compound	space group	theory	remark	formation energy [eV/atom]
RhPt2	P-3m1	PET-OMat-S (machine-learned potential)	-	0.0
AgH4YO4	P2/m	DFT-LDA	doubtful: it includes the strain energy of another functional's geometry	-1.7
RuNiCuAl3	Cmcm	r2SCAN+rVV10	-	-0.4
W3TiS6Se2	P3m1	PBE+D3(BJ)	-	-0.9